We ran HSE06 hybrid DFT on the Sr₂CaGa₂Ge₂(010) surface (#71) (film 9.2 angstroms in thickness) (remark: doubtful: it includes the strain energy of another functional's geometry) and found that its γ_surf is 0.9 J/m2.

We ran DFT (PBEsol) on the (10-10) surface of Hf2Pd3In (P-3m1) (12.0 Å film) and found that its γ_surf is 1.7 J/m2.

When the BaAsF(001) surface (#63) (film 6.5 angstroms in thickness) is calculated with DFT (PBEsol), the γ_surf is 0.6 J/m2.

We ran DFT-LDA on the PdAu₄Al(010) surface (#38) (film 4.0 angstroms in thickness) (remark: doubtful: it includes the strain energy of another functional's geometry) and found that its γ_surf is 1.8 J/m2.

We ran HSE06 hybrid DFT on the USi₃(111) surface (#221) (film 11.5 angstroms in thickness) (remark: doubtful: it includes the strain energy of another functional's geometry) and found that its γ_surf is 1.5 J/m2.

When the (100) surface of Fe3Al (I4/mmm) (8.0 Å film) is calculated with HSE06 hybrid DFT (remark: doubtful: it includes the strain energy of another functional's geometry), the γ_surf is 1.8 J/m2.

When the Sr₂GeO₄(010) surface (#70) (film 13.0 angstroms in thickness) is calculated with r²SCAN+D3(BJ)-ATM, the γ_surf is 1.2 J/m2.

When the (110) surface of BaPdS2 (Cmcm) (17.0 Å film) is calculated with HSE06 hybrid DFT, the γ_surf is 0.3 J/m2.

When the UTcC₂(001) surface (#62) (film 16.4 angstroms in thickness) is calculated with rVV10+SOC (remark: doubtful: it includes the strain energy of another functional's geometry), the γ_surf is 2.9 J/m2.

We ran r2SCAN meta-GGA on the Hf₂ZrNi(110) surface (#123) (film 8.9 angstroms in thickness) and found that its γ_surf is 1.7 J/m2.

When the BaAl₂Ge₂(100) surface (#139) (film 4.3 angstroms in thickness) is calculated with vdW-DF2 (remark: doubtful: it includes the strain energy of another functional's geometry), the γ_surf is 0.6 J/m2.

We ran DFT (PBEsol) on the Pd₆Ga₈Al(10-11) surface (#148) (film 11.7 angstroms in thickness) and found that its γ_surf is 1.4 J/m2.

When the Y₃CuZn₂(110) surface (#123) (film 9.8 angstroms in thickness) is calculated with HSE06 hybrid DFT (remark: doubtful: it includes the strain energy of another functional's geometry), the γ_surf is 1.1 J/m2.

When the VTaO₄(010) surface (#14) (film 7.0 angstroms in thickness) is calculated with MACE-MPA-0 (machine-learned potential), the γ_surf is 1.1 J/m2.

When the Ta₂Nb₄CN₅(100) surface (#12) (film 11.3 angstroms in thickness) is calculated with r2SCAN meta-GGA, the γ_surf is 2.6 J/m2.

When the Sc₅IrIn₄(110) surface (#123) (film 6.7 angstroms in thickness) is calculated with r2SCAN meta-GGA (remark: doubtful), the γ_surf is 1.2 J/m2.

When the ordered Mg₀.₂Zn₀.₈Se(100) surface (#82) (film 4.5 angstroms in thickness) is calculated with r2SCAN meta-GGA, the γ_surf is 0.6 J/m2.

We ran r²SCAN+SOC on the L11 AuCu(11-20) surface (film 12.7 angstroms in thickness) (remark: doubtful: it includes the strain energy of another functional's geometry) and found that its γ_surf is 1.3 J/m2.

We ran HSE06 hybrid DFT on the Rb₂RhF₆(11-20) surface (#164) (film 8.8 angstroms in thickness) (remark: doubtful: it includes the strain energy of another functional's geometry) and found that its γ_surf is 0.3 J/m2.

We ran r²SCAN+rVV10 on the (10-10) surface of FeCo3Pd2 (P-3m1) (6.8 Å film) (remark: doubtful: it includes the strain energy of another functional's geometry) and found that its γ_surf is 2.2 J/m2.

We ran PET-OMAD-S (machine-learned potential) on the (10-10) surface of Zr3RuRh2 (P-3m1) (8.0 Å film) and found that its γ_surf is 1.7 J/m2.

When the Y₆Rh₅Ga(001) surface (#71) (film 7.2 angstroms in thickness) is calculated with r²SCAN+rVV10, the γ_surf is 1.5 J/m2.

When the Y₃Pd₂(100) surface (#127) (film 7.7 angstroms in thickness) is calculated with MEAM (force field), the γ_surf is 2.5 J/m2.

We ran vdW-DF-C09 on the SrPd₂InSn(100) surface (#129) (film 4.7 angstroms in thickness) (remark: doubtful: it includes the strain energy of another functional's geometry) and found that its γ_surf is 1.1 J/m2.

When the SrAuAg₂(11-20) surface (#160) (film 9.3 angstroms in thickness) is calculated with r2SCAN meta-GGA, the γ_surf is 0.8 J/m2.

When the Ti₄CoAl₃(010) surface (#8) (film 4.5 angstroms in thickness) is calculated with r²SCAN+rVV10 (remark: doubtful: it includes the strain energy of another functional's geometry), the γ_surf is 2.0 J/m2.

When the Pd₂B(010) surface (#58) (film 5.1 angstroms in thickness) is calculated with r²SCAN+SOC (remark: doubtful: it includes the strain energy of another functional's geometry), the γ_surf is 1.8 J/m2.

We ran EAM (force field) on the AgCu₂Al₄(100) surface (#107) (film 4.1 angstroms in thickness) (remark: doubtful: the cell's symmetry or starting geometry may have kept it from a lower structure) and found that its γ_surf is 1.4 J/m2.

When the BaPtIn₃(100) surface (#129) (film 4.8 angstroms in thickness) is calculated with HSE06 hybrid DFT (remark: doubtful: it includes the strain energy of another functional's geometry), the γ_surf is 0.7 J/m2.

When the PtAuCuIn(100) surface (#119) (film 9.9 angstroms in thickness) is calculated with r2SCAN meta-GGA, the γ_surf is 1.3 J/m2.

When the TiCu₂(010) surface (#63) (film 11.3 angstroms in thickness) is calculated with r2SCAN meta-GGA (remark: doubtful: it includes the strain energy of another functional's geometry), the γ_surf is 1.8 J/m2.

We ran r²SCAN+SOC on the Sc₄GaC₂Sb(11-20) surface (#187) (film 8.3 angstroms in thickness) (remark: doubtful: it includes the strain energy of another functional's geometry) and found that its γ_surf is 1.4 J/m2.